Calculated properties

Calculations on Cr2CoB2 in Immm with r2SCAN yield an unscreened Drude plasma frequency ħω_p of 2.47 eV, a smallest eigenvalue of the unscreened plasma frequency tensor of 1.98 eV, an energy of the lowest-lying plasmon of 10.79 eV, a fraction of incident sunlight absorbed by an opaque specimen of 39 %, a visible transmittance T_vis at a film thickness of 10 nm of 16 % and a spectral width of the hyperbolic regime of 0.00 eV.
Calculations on monoclinic Al2GaSr2 in C2/m, #12 with r2SCAN yield a volume-normalized absorption cross section of a small nanosphere in water (400–700 nm) of 19 μm²/μm³ and a volume-normalized absorption cross section of a small nanosphere in water (700–1350 nm) of 6.4 μm²/μm³.